Simulation summary

crystal, space group, case, functional, remark, result, experiment
sodium copper hafnium nitride (NaCuHfN2), "P-4m2, No. 115", -, GW (G0W0 from LDA), -, calculated direct band gap 1.581 eV, -
ordered In0.4Al0.4Ga0.2P, "C2, No. 5", constrained to the In2Al2GaAs5 lattice, DFT (LDA), -, calculated electronic band gap 0.91 eV, -
ordered Ge0.375Si0.625, "Amm2, No. 38", (001) plane strained biaxially by +1.5%, GFN1-xTB (tight binding), -, average volume per atom 23.2 Å³/atom, -
Y2InN3, P-3m1, at 10 GPa, DFT-PBEsol, -, bulk modulus K 215 GPa, -
Ge4S2SeTe, Pm, +2% biaxial strain in the (001) plane, DFT (LDA), -, electron effective mass m* 0.21 m0, -
indium iodide (InI), "Cmcm, No. 63", -, GW (G0W0 from PBEsol), -, calculated electronic band gap 1.89 eV, -
ordered In0.5Ga0.5O, "P4mm, No. 99", -, PBE+D3(BJ), -, average volume per atom 15.3 Å³/atom, -
SnGe, Imm2, +2% uniaxial strain along [010], GFN1-xTB (tight binding), -, average volume per atom 28.5 Å³/atom, -
cadmium oxide (CdO), "P4/nmm, No. 129", constrained to the SnO lattice, DFT (LDA), -, DOS near EF (about ±0.2 eV) 0.628 states/eV per atom, -
Co, Fm-3m, -, LDA (VWN), -, net spin moment 1.55 μB per atom, saturation moment per atom = 1.7 μB (close-packed cubic)
iridium platinum oxide (IrPtO4), "Pmmm, No. 47", -, DFT-PBE, -, average volume per atom 11.1 Å³/atom, -
mercury beryllium sulfide (HgBe3S4), "Pm, No. 6", at 4.5 GPa, DFT (r2SCAN), -, calculated direct band gap 2.242 eV, -
SnO, F-43m, -, rev-vdW-DF2, -, D_calc 5.549 g/cm^3; average nearest-neighbour interatomic distance 2.357 Å; lattice parameter a 5.443 Å; shortest Sn–X distance (X any atom) 2.357 Å, "SnO (tetragonal, P4/nmm): density = 6.45 g/cm³ (298 K)"
orthorhombic Ti2La2O7, "Cmc21, No. 36", -1.2% [010] uniaxial strain, DFT-PBEsol, doubtful, hole effective mass (harmonic mean over directions) 3.659 m0, -
ordered Mg0.5Zn0.5O, "P3m1, No. 156", "[1-100], [11-20] shear strain component = +4.5%", DFT (LDA), doubtful; without LO-TO splitting, highest optical phonon frequency at Γ 566 cm-1, -
ordered YIn0.5Ga0.5O3, "P-6m2, No. 187", at 6 GPa, HSE06@PBE, -, calculated direct band gap 4.438 eV, -
hcp Pd, "P63/mmc, No. 194", "[1-100], [0001] shear strain component = +4.5%", CHGNet 0.3.0 (machine-learned potential), without LO-TO splitting, highest optical phonon frequency at Γ 173 cm-1, -
lithium nitride (Li3N), "P6/mmm, No. 191", (0001) plane strained biaxially by +0.5%, DFT (r2SCAN), doubtful, electron effective mass m* 0.35 m0, -
lithium yttrium zinc phosphide (LiYZn6P5), "I4mm, No. 107", at 1 GPa, PBE+D3(BJ), -, average volume per atom 16.9 Å³/atom, -
Pb3Cr2O7, Cmc21, -, PBE+U, -, net spin moment 0.00 μB per atom, -
strontium cadmium iron oxide (Sr2CdFeO4), "I4/mmm, No. 139", "(100)-plane biaxial strain: -2.4%, cell clamped out of plane", DFT-PBEsol, -, net spin moment 0.37 μB per atom, -
In6PAs4Sb, "R3, No. 146", +1% [1-100] uniaxial strain, DFT-PBE, -, lattice parameter a 7.650 Å; lattice constant c 21.60 Å; D_calc 5.230 g/cm^3; average nearest-neighbour interatomic distance 2.660 Å; shortest As nearest-neighbour distance 2.678 Å; maximum distance from As to its first-shell neighbors 2.710 Å, -
manganese nitride (Mn4N), "Pm-3m, No. 221", (111) plane strained biaxially by -1.2%, DFT-PBEsol, -, net spin moment 0.32 μB per atom, unstrained Mn4N (Pm-3m): saturation moment per atom = 0.192 μB (0 K)
lead zirconium tin oxide (Pb2ZrSnO6), "P4/mmm, No. 123", -, DFT-PBEsol, -, electron effective mass m* 0.28 m0, -